DFT results

beta-germanium(IV) nitride (0001) surface in P63/m, film thickness 7.7 Å
functional: GLLB-SC
calculated energy band gap: 2.21 eV

CuPt-ordered Ga2AsSb in R3m
functional: optB88-vdW
remark: doubtful: it includes the strain energy of another functional's geometry
formation energy per atom: -0.23 eV atom⁻¹

Sb6SeTe8 in Cm, neutral Te vacancy (site 4 of 5), 30-atom cell, from the pure elements
functional: PBEsol+D3(BJ)
remark: doubtful: it includes the strain energy of another functional's geometry
E_f: 1.94 eV

Ga2Al2SiO8 in C2/m
functional: MACE-MPA-0+D3(BJ) (machine-learned potential)
K0: 174 GPa